Within r²SCAN, a Zn atom (bonded to 5 O; 3.95 Å from the defect) at interstitial H (charge -1; as H on metal; nearest metals In at 1.9 Å, In at 2.1 Å, Zn at 2.7 Å, Zn at 2.9 Å and In at 3.1 Å) in amorphous oxide with a metal composition of In:Ga:Zn = 5:1:6 (remark: such values missed their lab check; a learned potential made the glass; usually not the lowest form at this charge; the sign means little, as η is near 1) is found to have a quadrupole coupling C_Q of ⁶⁷Zn of 22.8 MHz and a field-gradient asymmetry η of 0.91.
An Al atom (in C3H8AlO2; bonded to 2 O, and to 2 O of the surface) of the adsorbed product of the step O-AlMe(OiPr)* + H2O → O-Al(OH)(OiPr)* + CH4 (earlier: AlMe2(OiPr) monomer binds at O-H and loses Me as CH4) on hydroxylated (-111) surface of monoclinic HfO₂ with 2.3 terminal and 2.3 bridging OH groups per nm² (coverage 0.76 per nm²) was studied in PBEsol ΔSCF on r2SCAN+rVV10 geometries (remark: its lab check passed, but had no case like this; its calibration, in a metal, may not carry over; the product may have lower forms), where its core-level Al 2p3/2 binding energy (from the vacuum level of the adsorbate-free surface, calibrated to one measured line) equals 78.80 eV.